Calculated properties

Compound  Symmetry  System  Method  Remark  Result
InGaZnO4 (amorphous, low density, 5.24 g/cm³)  -  O atom (bonded to 2 In and 1 Zn; 3.13 Å from the defect) at an O vacancy with one H 4.2 Å away (charge -1; as H on metal; the missing O was bonded to 2 In and 1 Zn; the metals nearest to the vacant site are In at 1.6 Å, In at 1.8 Å, Zn at 2.2 Å, Zn at 2.6 Å and In at 3.4 Å)  r²SCAN  not checked against measurements; a learned potential made the glass; metals trap two of the electrons, and in HSE06 such forms are almost never as stable as charge +1; without the cell's charged background, about 0.2 eV higher per unit of positive charge; with the core hole its sign may differ  O 1s XPS binding energy shift (initial-state approximation) referenced to the mean of all O sites in the defect-free film -0.30 eV; initial-state contribution to the O 1s binding energy shift, referenced to the same atom with no defect present 0.20 eV
ordered AlSb0.75As0.25  P-43m, cubic  antimony-site germanium, an ordered alloy, with the pure elements as reservoirs  rev-vdW-DF2 with HSE06 band edges  not checked against measurements  formation energy with the Fermi level at midgap 0.51 eV; energetically most favorable charge state, Fermi level halfway between VBM and CBM -1 e
elementary step Al(CH3CH(CH2)CH3)3Cl* → Al(CH3CH(CH2)CH3)2Cl* + CH3CH(CH2)CH3* over the Al-terminated (100) surface of NiAl  -  -  harmonic transition-state theory on optB88-vdW//rev-vdW-DF2  the same calculation in rev-vdW-DF2 missed its lab check on barriers  log10(kf/s⁻¹) at 200 °C 9.6; log10(kf/s⁻¹) at 300 °C 10.2; log10(kf/s⁻¹) at 400 °C 10.7; 300 °C reverse rate constant per site at unit coverages, log10(k/s⁻¹) 0.0
reaction Ru(EtCp)(dmpd)* → Ru(EtCp)* + dmpd* on Ru(10-15) precovered with 1.2 (EtCp) per nm²  -  1.69 nm² cell, dmpd: 2,4-dimethylpentadienyl  r2SCAN+rVV10//rev-vdW-DF2  the same calculation in rev-vdW-DF2 missed its lab check on clean surfaces' barriers; the clean surface was searched harder than the layer  change in transition-state energy from the clean surface, with both energies relative to the gas 0.31 eV
Pca21 HfO2 with Se replacing 1.56% of the anions  -  stress-free, Hf32O63Se cell, uniform polarization reversal through the tetragonal structure  HSE06 on r2SCAN+rVV10 geometries  the tetragonal structure is no minimum here, so the path may pass by others  theoretical Eg (at the transition state) 4.83 eV
amorphous oxide with a metal composition of In:Ga:Zn = 2:1:3  -  O atom (bonded to 3 In and 1 Zn; 3.89 Å from the defect) at interstitial H (charge -1; as a hydroxyl; nearest metals Zn at 2.2 Å, In at 2.4 Å, In at 2.6 Å, Zn at 2.7 Å and Zn at 2.8 Å)  r²SCAN  such values missed their lab check; a learned potential made the glass; it may ionize in a larger cell; metals trap two of the electrons, and in HSE06 such forms are almost never as stable as charge +1  C_Q(¹⁷O) 2.34 MHz; η (EFG) 0.24
C diffusion in bulk fcc Ir  -  -  r²SCAN  this method missed its lab check  energy of C in the substitutional position above its ground-state configuration there 0.56 eV; ΔE(C_i) relative to the most stable C state there 0.00 eV
a-GaZnO (Ga:Zn = 1:1)  -  O atom (bonded to 2 Ga and 1 Zn; 3.84 Å from the defect) at an O vacancy (charge 0; the missing O was bonded to 2 Ga and 1 Zn; nearest metals Ga at 1.2 Å, Ga at 1.6 Å, Zn at 2.1 Å, Zn at 2.8 Å and Ga at 3.2 Å)  HSE06 on r2SCAN geometries  such values missed their lab check; a learned potential made the glass  C_Q(¹⁷O) 5.91 MHz
Mo_Zn-doped MgZnO2 (Pmc2_1, 3.12% of Zn sites, 6.6×10^20 cm^-3)  -  ordered alloy, periodic array of neutral dopants, at the undoped r2SCAN lattice, site symmetry 1, no spin-orbit coupling  LAK on r2SCAN geometries  not checked against measurements; another form is close in energy, and other methods may prefer it  folding-corrected band slope dE/dk at the Fermi surface relative to the undoped band's 0.95; fraction of spectral weight remaining in the unfolded band at the Fermi surface (FS) 93 %; Mo character of the band at the Fermi surface 4.0 %; pre-doping band weight on the replaced atom at EF 1.0 %
polar HfO2 (Pca2_1, No. 29) with 12.5% Y occupancy of the cation positions, the dopants grouped on adjoining sites and 3.12% of the O positions left empty to compensate  -  stress-free, Hf28Y4O62 cell, uniform polarization reversal through the tetragonal structure  PBEsol  -  ferroelectric polarization Ps along c, half of the total reversal 2P_s 41.7 μC/cm²
Al(C2H5)3 adsorbed on Al/Sc-terminated Al3Sc(111) precovered with 5.2 C2H5 per nm²  -  1.16 nm² cell  r2SCAN+rVV10//rev-vdW-DF2  the same calculation in rev-vdW-DF2 missed its lab check on clean surfaces  adsorption energy ΔE_ads (exothermic negative) -0.69 eV
BCl3 on AlN(0001) covered by F at three-quarters of a monolayer, counted per top Al atom  -  coverage 1.00 per nm², intact  r2SCAN+rVV10  the slab has an unscreened polarization field; a bond of the surface opens  E_def(surface) 1.46 eV; E_def(adsorbate) 1.62 eV; adsorbate-slab interaction energy, excluding deformation energies -5.20 eV; non-local dispersion part of the adsorption energy -0.37 eV; adsorption-induced change in zero-point energy 0.04 eV; largest harmonic wavenumber of the adsorbed species 925 cm^-1
α-quartz SiO2  P3221  As on Si's site next to Hf on Si's site, charge 0, spin 1/2, about C1 symmetry, nucleus: O with 1 Si at 1.63 Å and 1 As at 1.75 Å, 1.75 Å from the atom with the most spin  PBEsol on HSE06 geometries  this charge is never the stable one  isotropic part of the ¹⁷O hyperfine tensor -40.8 MHz; anisotropic ¹⁷O hyperfine coupling constant b (A∥ = a + 2b) -10.0 MHz; ¹⁷O quadrupole coupling constant -6.97 MHz; spin density integrated over the atom's Voronoi cell 0.059 electrons
clean palladium (111) surface  -  ordered monolayer of the phosphonic acid C8H19O3P (R-PO(OH)2 → RPO3H* + ½ H2, R = octyl), 4.36 molecules per nm², 2 per cell  BEEF-vdW on rev-vdW-DF2 geometries  this kind of calculation missed its lab check; r2SCAN+rVV10's magnetism here may be an artefact; such changes were mostly too negative  work function change upon coating -1.11 eV
a-GaZnO (Ga:Zn = 2:1)  -  Zn atom (bonded to 4 O; 2.98 Å from the defect) at an O vacancy holding two H (charge +2; as one H on metal and a hydroxyl; the missing O was bonded to 2 Ga and 1 Zn; nearest metals Ga at 1.8 Å, Ga at 1.9 Å, Zn at 3.2 Å, Ga at 3.4 Å and Ga at 3.5 Å)  r²SCAN  not checked against measurements; a learned potential made the glass; without the cell's charged background, about 0.2 eV higher per unit of positive charge; with the core hole its sign may differ  Zn 1s XPS binding energy shift (initial-state approximation) referenced to the mean of all Zn sites in the defect-free film 0.10 eV; initial-state contribution to the Zn 1s binding energy shift, referenced to the same atom with no defect present 0.13 eV
Nb at the Cu(111)/TiN(111) coincidence interface with N-terminated TiN  -  substituting for Cu 0.4 Å from the interface plane, one solute atom per 0.66 nm², matched at 4:3 surface cells, rotated by 30°, TiN strained by -2.4% and -2.4%  r²SCAN  not checked against measurements; an idealized interface, with no sites tried inside the TiN; may depend strongly on the coverage; the two sides sheared, so it depends on the coverage  E_seg relative to a substitutional site in bulk Cu (negative if bound) -2.35 eV
wurtzite zinc(II) oxide  P63mc, hexagonal  zinc-site iron, net spin 5 μB at charge +1 and 4 μB at charge 0  DD-r2SCAN  -  ΔQ (+1/0) 1.43 amu^½ Å; maximum displacement of any atom between the q = +1 and q = 0 geometries 0.13 angstrom
hydroxylated HfO2(001) of the monoclinic phase, with 7.6 bridging OH groups per nm²  -  reaction O-H* + O-ZnEt* → (O)2Zn* + C2H6 (later ligand exchange; following O-H* + ZnEt2 → O-ZnEt* + C2H6; the grafted Zn is bonded to two O and one OH of the surface), 1.06 nm² cell  rev-vdW-DF2//r2SCAN+rVV10  r2SCAN+rVV10 missed its lab check on barriers  barrier height ΔE‡ 1.66 eV
out-diffusion of H at the γ-TiAl(110) surface terminated by Al  -  indices of the four-atom cell, 1.5 H atoms/nm², from its most stable site 2.15 to 5 Å deep to that up to 2.15 Å deep, no tunneling  BEEF-vdW + harmonic transition-state theory on rescaled rev-vdW-DF2 geometries and vibrations  not checked against measurements  base-10 logarithm of the rate constant in s⁻¹ at 200 °C 6.4; base-10 logarithm of the rate constant in s⁻¹ at 300 °C 7.6; base-10 logarithm of the rate constant in s⁻¹ at 400 °C 8.3
chlorinated α-Al2O3(0001), with 5.1 terminal Cl and 5.1 bridging OH per nm²  -  reaction O-H* + Ta(NMe2)5 → O-Ta(NMe2)4* + HNMe2 (first ligand exchange), 1.37 nm² cell  rev-vdW-DF2//r2SCAN+rVV10  not checked against measurements; other bonds change too  energy of reaction between isolated reactants and isolated products -0.20 eV; ΔE_rxn from the separated reactants to the adsorbed products, prior to desorption -0.71 eV; energy of desorption of the gaseous product 0.52 eV
MgCl2(10-14) surface  -  reaction Mg(OH)2* → Mg vacancy + Mg(OH)2(g) at a top Mg atom (originally bonded to 5 Cl), 1.56 nm² cell  r2SCAN+rVV10  not checked against measurements  energy change on desorption of the etch product 4.99 eV
molybdenite (molybdenum disulphide)  P63/mmc, hexagonal  complex of sulfur-site nitrogen and molybdenum-site rhenium, 2H polytype, at the measured lattice, charge 0, atom: N with 1 Re at 2.02 Å and 2 Mo at 2.03 Å, part of the defect  r2SCAN ΔSCF  such values missed their lab check  N 1s core-level shift with respect to N_S in the -1 charge state 0.68 eV; initial-state N 1s binding-energy shift with respect to the N_S defect with charge -1 0.68 eV; final-state contribution to the N 1s core-level shift relative to N on the S site in charge state -1 0.00 eV
one Se atom on free-standing monolayer 1H-WS2 lacking two S atoms, one from each face and as near each other as possible  -  -  r2SCAN+rVV10  bonds of the sheet break open; assumes that the spin changes freely  ZPE correction to the penetration barrier, from the adsorbed state 0.00 eV
clean TiN(100) surface  -  ordered monolayer of the carboxylic acid C12H22O2 (R-COOH → RCOO* + ½ H2, R = undec-10-enyl), 3.2 molecules per nm², 2 per cell  BEEF-vdW on rev-vdW-DF2 geometries  this kind of calculation missed its lab check; such changes were mostly too negative  work function change upon coating 0.40 eV
an extra Ti atom in amorphous HfO2  -  charge +4, Fermi level at mid-gap, mean over cells' lowest sites  r²SCAN  not checked against measurements; a learned potential made the glass  solution energy with respect to elemental bulk Ti -3.26 eV; E_sol (ref. free Ti atom) -7.91 eV
rhodium metal (Rh)  Fm-3m, cubic  Ag solute atom at the (111) surface, unreconstructed, with the B step (close-packed, with a triangular microfacet), on the vicinal (332) surface with terraces 12.3 Å wide, one Ag per 8.0 Å of step, with Ag as an adatom on the terrace, in an hcp hollow  PBEsol  not checked against measurements; on a coarse k-mesh  site energy referenced to the most favourable on-terrace adatom site 0.03 eV
hexagonal lanthana  -  oxygen-site carbon, net spin 1 μB at charge +5 and 0 μB at charge +4, in a metastable form at charge +4  HSE06 + one-dimensional multiphonon theory  one charge is never the lowest (negative U); an unsure charge correction; other routes probably dominate; such values missed their lab check badly, and real capture can be far faster  direct multiphonon electron capture cross-section at 300 K, charge state +5 9.7e-18 cm²; direct multiphonon electron capture cross-section at 150 K, charge state +5 2.6e-18 cm²; direct multiphonon electron capture cross-section at 450 K, charge state +5 4.7e-17 cm²; electron capture coefficient Cn at 300 K by direct multiphonon capture, initial charge state +5 1.1e-10 cm³/s; Ea of the electron capture cross section around 300 K, defect initially in charge state +5 0.09 eV
cubic yttria  Ia-3, cubic  oxygen–yttrium divacancy, charge 0, spin 1/2, on the Y site with 6 O at a mean 2.28 Å, about C1 symmetry, nucleus: O with 3 Y at 2.28 to 2.39 Å, with the most spin  PBEsol on HSE06 geometries  this charge is never the stable one  isotropic part of the ¹⁷O hyperfine tensor -21.0 MHz; anisotropic ¹⁷O hyperfine coupling constant b (A∥ = a + 2b) -89.9 MHz; ¹⁷O quadrupole coupling constant -10.1 MHz; spin density integrated over the atom's Voronoi cell 0.630 electrons
SiO2 on Si0.75Ge0.25(110) strained to Si  -  Si atom (bonded to 1 F at 1.61 Å, 2 Si at 2.34 to 2.35 Å and 1 Ge at 2.35 Å; bonded to the added F; 0.9 Å into the Si0.75Ge0.25 from the interface) at a Si dangling bond (backed by two Si and one Ge) with added F (charge 0; 0.3 Å into the Si0.75Ge0.25 from the interface) in a stack  HSE06  one small model of the interface  IAO partial charge on Si in the ground state 0.53 e
amorphous In-Ga-Zn oxide (In:Ga:Zn = 2:3:1)  -  Ga atom (neighbours O at 1.81, 1.87 and 1.89 Å; H at 1.61 Å; nearest metal Zn at 3.01 Å; 1.61 Å from the defect) at an O vacancy holding one H (charge +1; as H on metal; the missing O was bonded to 2 In, 1 Ga and 1 Zn; nearest metals Ga at 2.1 Å, In at 2.2 Å, Zn at 2.3 Å, In at 2.9 Å and Ga at 3.5 Å)  HSE06 on r2SCAN geometries  such values missed their lab check; a learned potential made the glass  ⁷¹Ga quadrupolar coupling constant C_Q 22.3 MHz; η (EFG) 0.61
OH/H-terminated GaAs(110) (OH on every top Ga, H on every top As)  -  etch step *Ga + *OH + HCl(g) → *Ga-Cl + H2O(g) (HCl turning OH into H2O), 1.35 nm² cell  RPBE//r2SCAN+rVV10  not checked against measurements; the surface is metastable, as it has a lower form  E_rxn, isolated reactants to isolated products -0.67 eV; ΔE_rxn (separated reactants → adsorbed products, before desorption) -0.83 eV; ΔE_des of the gaseous product 0.15 eV
gaseous Cr(CO)5  -  name: pentacarbonylchromium  binary-encounter-Bethe (BEB) theory on Hartree-Fock orbitals with an ωB97M-V threshold  not checked against measurements; its ionization threshold is unsure  kiz (Maxwellian, Te = 2 eV) 5.4e-16 m³/s; kiz (Maxwellian, Te = 3 eV) 3.1e-15 m³/s; kiz (Maxwellian, Te = 5 eV) 1.7e-14 m³/s